Within HSE06-D3(BJ)//r2SCAN+rVV10, the etch step (*N)ZrF3 + H2O(g) → *NH + ZrF3(OH)(g) (H2O breaking the last Zr-N back bond; once the site has reacted with 2 HF; Zr in place of the reacting Si atom; the site also has a dative bond to *NH2) on β-Si$_3$N$_4$(0001) (NH$_2$: 6.0 nm⁻², NH: 6.0 nm⁻²) (supercell cross-section 1.50 nm²) is found to have a calculated gap of the thin slab with its surface states (before the step) of 4.68 eV, a highest occupied level of the slab (before the step, relative to vacuum) of -5.69 eV, a lowest unoccupied level of the slab (before the step, relative to vacuum) of -1.01 eV, a calculated gap of the thin slab with its surface states (after the step, with any gaseous product gone) of 4.17 eV, a highest occupied level of the slab (after the step, with any gaseous product gone, relative to vacuum) of -4.89 eV and a lowest unoccupied level of the slab (after the step, with any gaseous product gone, relative to vacuum) of -0.73 eV. The etch step (*O)SiF3 + H2O(g) → *OH + SiF3(OH)(g) (H2O breaking the last Si-O back bond) on α-cristobalite SiO$_2$(101) surface with 4.9 single silanols/nm² (supercell cross-section 1.63 nm²) was studied in HSE06-D3(BJ)//r2SCAN+rVV10, where its calculated gap of the thin slab with its surface states (before the step) equals 7.75 eV, its highest occupied level of the slab (before the step, relative to vacuum) equals -9.20 eV, its lowest unoccupied level of the slab (before the step, relative to vacuum) equals -1.45 eV, its calculated gap of the thin slab with its surface states (at the transition state) equals 7.82 eV, its calculated gap of the thin slab with its surface states (after the step, with any gaseous product gone) equals 7.63 eV and its highest occupied level of the slab (after the step, with any gaseous product gone, relative to vacuum) equals -9.01 eV. The reaction Si-H* + AlMe2(OiPr) → Si-AlMe(OiPr)* + CH4 (ligand exchange on a hydrogen-ended surface) on Si(111):H (one H per top-layer Si) (slab area 1.15 nm² per cell) was studied in HSE06-D3(BJ)//r2SCAN+rVV10 (remark: its k-points omit Γ, so the gap may be too wide), where its calculated gap of the thin slab with its surface states (before the step) equals 1.85 eV, its highest occupied level of the slab (before the step, relative to vacuum) equals -5.27 eV, its lowest unoccupied level of the slab (before the step, relative to vacuum) equals -3.42 eV, its calculated gap of the thin slab with its surface states (at the transition state) equals 1.85 eV, its calculated gap of the thin slab with its surface states (after the step, with any gaseous product gone) equals 1.85 eV and its highest occupied level of the slab (after the step, with any gaseous product gone, relative to vacuum) equals -4.83 eV. The etch step (*GeH)(*Si)2SiF + HF(g) → (*Si)2SiF2 + *GeH2 (HF breaking the Si-Ge dimer bond) on Si0.5Ge0.5(100)-(2×1), with one H on each dimer atom (at the Si that starts bonded to F at 1.62, Si at 2.35, Si at 2.36 and Ge at 2.46 Å, whose 2.46 Å bond breaks, 1.22 nm² cell) was studied in HSE06-D3(BJ)//r2SCAN+rVV10 (remark: its k-points omit Γ, so the gap may be too wide; one random arrangement of the alloy), where its calculated gap of the thin slab with its surface states (before the step) equals 2.00 eV, its highest occupied level of the slab (before the step, relative to vacuum) equals -5.45 eV, its lowest unoccupied level of the slab (before the step, relative to vacuum) equals -3.45 eV, its calculated gap of the thin slab with its surface states (at the transition state) equals 1.97 eV and its calculated gap of the thin slab with its surface states (with the products adsorbed) equals 2.11 eV. The etch step *Al + *NH2 + HF(g) + H2O(g) → *Al-F + H2O(g) + NH3(g) (HF turning NH2 into NH3, with H2O as the proton's relay) on AlN(10$\bar{1}$0) with each topmost Al capped by one NH$_2$ and each topmost N by one H (supercell cross-section 0.93 nm²) was studied in r2SCAN+rVV10, where its calculated gap of the thin slab with its surface states (before the step) equals 4.14 eV and its calculated gap of the thin slab with its surface states (after the step, with any gaseous product gone) equals 4.18 eV.